Simulation summary

InGaZnO4 (amorphous, quench rate = 270 K/ps), Zn atom (bonded to 3 O at 1.84 to 1.97 Å), defect-free, melt-quenched sample 3 by LAK on r²SCAN geometries (remark: such values missed their lab check; a learned potential made the glass) => QCC C_Q for Zn-67 48.3 MHz